DFT results

With isotropic Eliashberg theory in r2SCAN, we obtain for InTi2N MAX phase a Tc obtained from the isotropic Eliashberg equations with the r²SCAN functional of 1.1 K. In the lab, it shows a superconducting temperature of 7.3 K (Cr2AlC type, polycrystal, resistivity). Calculations on orthorhombic ZnIr3Sm3 (#63) with isotropic Eliashberg theory in r2SCAN yield a Tc obtained from the isotropic Eliashberg equations with the r²SCAN functional of 2.6 K.